HSE06 hybrid DFT predicts that an oxygen divacancy in m-ZrO2 (charge +1, spin 1/2, on the O site with 4 Zr at a mean 2.21 Å and the O site with 3 Zr at a mean 2.09 Å, about C1 symmetry, nucleus: Zr with 7 O at 2.05 to 2.28 Å, 6.3 Å from the atom with the most spin) (remark: hardly checked against measurements for such a metal; much of the isotropic part may be the PAW potential's error; the isotropic part is numerically unsure by about 3 MHz; the orbital term is left out, and may be large; the isotropic part lacks core polarization) has a principal ⁹¹Zr hyperfine value (smallest in size) of -5.91 MHz, a principal ⁹¹Zr hyperfine value (middle in size) of -6.28 MHz and a principal ⁹¹Zr hyperfine value (largest in size) of -7.66 MHz.